| formula | system | functional | remark | Ec,int from the path's maximum slope, forward direction [MV/cm] | backward intrinsic coercive field (maximum-slope estimate from the switching path) [MV/cm] |
|---|---|---|---|---|---|
| wurtzite AlN co-doped with Ca (12.5% of cation sites) and Ge (12.5% of cation sites) | unstressed, one Al36Ca6Ge6N48 SQS, uniform polarity inversion across the flat-layer hexagonal state | LDA | the same calculation in r2SCAN+rVV10 missed its lab check; real films switch at far lower fields | 29.8 | 28.4 |
| gadolinium- and cerium-doped Pca2_1 ZrO2 with the two dopants on 6.25% and 3.12% of the cation sites respectively and 1.56% of the O sites vacant for charge compensation | zero stress, single Zr29Gd2CeO63 SQS cell, homogeneous polarization switching with polar and spacer layers interchanged | PBEsol | the same calculation in r2SCAN+rVV10 missed its lab check; real films switch at far lower fields | 6.7 | 4.0 |
| silicon-doped ZrO2 in the polar Pca2_1 phase, Si on 6.25% of cation sites | (001) layer under equibiaxial strain of -3%, one Zr30Si2O64 special quasi-random cell, domain-wall-free polarization reversal through the tetragonal phase | LDA | the same calculation in r2SCAN+rVV10 missed its lab check; the tetragonal structure is distorted; real films switch at far lower fields | 22.0 | 25.2 |
| vacancy-compensated Ni-doped Pca2₁ ZrO2, Ni on 6.25% of cation sites and vacancies on 3.12% of O sites | 0 GPa, one Zr30Ni2O62 quasirandom supercell, spatially uniform +P to −P switching, cross-plane oxygen motion through Pbcm | r²SCAN+rVV10 | this method missed its lab check; real films switch at far lower fields | 24.4 | 10.7 |
| titanium-doped Hf0.5Zr0.5O2 in the polar Pca2_1 phase, Ti on 25% of cation sites | zero stress, one Hf12Zr12Ti8O64 SQS supercell, coherent switching path through the t-phase | r²SCAN+rVV10 | this method missed its lab check; the tetragonal structure is no minimum here, so the path may pass by others; real films switch at far lower fields | 11.4 | 8.6 |
| polar orthorhombic (Pca21) HfO2 with Zr on 25% of the cation sites, with the dopants filling adjacent cation planes in turn, normal to the polar phase's c axis | stress-free, Hf24Zr8O64 cell, uniform polarization reversal with oxygen crossing the cation planes, through Pbcm | r2SCAN | the same calculation in r2SCAN+rVV10 missed its lab check; real films switch at far lower fields | 17.4 | 17.4 |
| ZrO2, polar orthorhombic phase (Pca21) | (111)-oriented layer strained biaxially by -1%, whole-crystal polarization flip where former spacer layers turn polar and former polar layers turn into spacers | r²SCAN+rVV10 | this method missed its lab check; real films switch at far lower fields | 10.6 | 10.6 |
| titanium-doped Hf0.5Zr0.5O2 in the polar Pca2_1 phase, Ti on 6.25% of cation sites | (001) film, -3% biaxial strain, Hf15Zr15Ti2O64 SQS cell, homogeneous polarization switching with polar and spacer layers interchanged | LDA | the same calculation in r2SCAN+rVV10 missed its lab check; real films switch at far lower fields | 15.7 | 15.9 |
| ZrO2:(Y,F) in the polar Pca2₁ phase, 3.12% cation-site Y and 1.56% anion-site F | zero stress, single Zr31YO63F SQS cell, homogeneous polarization switching with polar and spacer layers interchanged | r²SCAN+rVV10 | this method missed its lab check; real films switch at far lower fields | 10.6 | 9.3 |
| polar orthorhombic (Pca21) Hf0.5Zr0.5O2 with Gd on 12.5% of the cation sites and Ta on 12.5% of the cation sites | zero stress, single Hf12Zr12Gd4Ta4O64 SQS cell, homogeneous polarization switching with polar and spacer layers interchanged | r²SCAN+rVV10 | this method missed its lab check; another path to the same state is lower; real films switch at far lower fields | 10.7 | 12.6 |
| In-substituted wurtzite AlN (33.3% cation-site substitution) | (0001) thin film, in-plane biaxial strain -2%, one Al32In16N48 quasirandom supercell, homogeneous ferroelectric switching along the path through the planar h-BN-like configuration | PBEsol | the same calculation in r2SCAN+rVV10 missed its lab check; real films switch at far lower fields | 51.3 | 52.4 |
| vacancy-compensated Y-doped Pca2₁ ZrO2, Y on 6.25% of cation sites and vacancies on 1.56% of O sites | ε = -1% (biaxial), (001) film, Zr30Y2O63 SQS supercell, uniform P reversal, oxygen moving across the cation planes via a Pbcm structure | r2SCAN | the same calculation in r2SCAN+rVV10 missed its lab check; real films switch at far lower fields | 15.9 | 15.3 |
| vacancy-compensated Al-doped Pca2₁ Hf0.5Zr0.5O2, Al on 6.25% of cation sites and vacancies on 1.56% of O sites | (111) layer under equibiaxial strain of 0%, one Hf15Zr15Al2O63 special quasi-random cell, domain-wall-free polarization reversal through the tetragonal phase | PBEsol | the same calculation in r2SCAN+rVV10 missed its lab check; the tetragonal structure is distorted; real films switch at far lower fields | 8.6 | 7.6 |
| La-substituted wurtzite AlN (16.7% cation-site substitution) | (0001) thin film, in-plane biaxial strain +2%, one Al40La8N48 quasirandom supercell, homogeneous ferroelectric switching along the path through the planar h-BN-like configuration | LDA | the same calculation in r2SCAN+rVV10 missed its lab check; real films switch at far lower fields | 28.3 | 26.2 |
| Pca21-phase Hf0.5Zr0.5O2 with germanium on 3.12% of its cation sites and charge-uncompensated vacancies on 1.56% of its O sites | zero stress, one Zr16Hf15GeO63 SQS supercell, coherent switching path through the t-phase | PBEsol | the same calculation in r2SCAN+rVV10 missed its lab check; real films switch at far lower fields | 14.0 | 6.6 |
| silicon-doped Hf0.5Zr0.5O2 in the polar Pca2_1 phase, Si on 6.25% of cation sites | (111) layer under equibiaxial strain of 0%, one Hf15Zr15Si2O64 special quasi-random cell, domain-wall-free polarization reversal through the tetragonal phase | r2SCAN | the same calculation in r2SCAN+rVV10 missed its lab check; the tetragonal structure is distorted; real films switch at far lower fields | 28.8 | 9.1 |
| ZrO2:(Nb,N) in the polar Pca2₁ phase, 3.12% cation-site Nb and 1.56% anion-site N | zero stress, one Zr31NbO63N SQS supercell, coherent switching path through the t-phase | PBEsol | the same calculation in r2SCAN+rVV10 missed its lab check; real films switch at far lower fields | 10.1 | 10.6 |
| wurtzite AlN with B on 4.17% of the cation sites | (0001) film at -2% biaxial strain, one quasi-random Al46B2N48 cell, uniform polarization reversal through the layered hexagonal structure | r2SCAN | the same calculation in r2SCAN+rVV10 missed its lab check; real films switch at far lower fields | 47.3 | 47.2 |
| polar orthorhombic (Pca21) Hf0.5Zr0.5O2 with Y on 6.25% of the cation sites and Ta on 6.25% of the cation sites | zero stress, one Hf14Zr14Y2Ta2O64 SQS supercell, coherent switching path through the t-phase | r²SCAN+rVV10 | this method missed its lab check; real films switch at far lower fields | 13.7 | 12.3 |
| polar orthorhombic (Pca21) HfO2 with Al on 6.25% of the cation sites and Ta on 6.25% of the cation sites | stress-free, one quasi-random Hf28Al2Ta2O64 cell, uniform polarization reversal with oxygen crossing the cation planes, through Pbcm | PBEsol | the same calculation in r2SCAN+rVV10 missed its lab check; real films switch at far lower fields | 16.8 | 16.1 |
| polar orthorhombic (Pca21) ZrO2 with Lu on 3.12% of the cation sites and Ta on 3.12% of the cation sites | zero stress, one Zr30LuTaO64 SQS supercell, coherent switching path through the t-phase | r²SCAN+rVV10 | this method missed its lab check; real films switch at far lower fields | 10.8 | 10.9 |
| HfO2:(V,N) in the polar Pca2₁ phase, 3.12% cation-site V and 1.56% anion-site N | 0 GPa, one Hf31VO63N quasirandom supercell, spatially uniform +P to −P switching, cross-plane oxygen motion through Pbcm | LDA | the same calculation in r2SCAN+rVV10 missed its lab check; real films switch at far lower fields | 17.8 | 17.8 |
| wurtzite Al0.75Sc0.25N with Y on 16.7% of the cation sites | (0001) film at -3% biaxial strain, one quasi-random Al28Sc12Y8N48 cell, uniform polarization reversal through the layered hexagonal structure | r²SCAN+rVV10 | this method missed its lab check; real films switch at far lower fields | 41.6 | 41.1 |
| polar orthorhombic (Pca21) HfO2 with Al on 12.5% of the cation sites and Nb on 12.5% of the cation sites | stress-free, one quasi-random Hf24Al4Nb4O64 cell, uniform polarization reversal with oxygen crossing the cation planes, through Pbcm | PBEsol | the same calculation in r2SCAN+rVV10 missed its lab check; real films switch at far lower fields | 16.5 | 15.2 |